Calculated properties

[r2SCAN] zirconium orthogermanate in No. 141: electron effective mass including polaronic renormalisation = 1.1 m0
[r2SCAN] mazorite (tribarium phosphate): electron effective mass including polaronic renormalisation = 4.7 m0
[r2SCAN] BaHo2ZnO5 in No. 62: electron effective mass including polaronic renormalisation = 1.6 m0
[r2SCAN] Ba3Ti2O7 in Fmm2: electron effective mass including polaronic renormalisation = 3.9 m0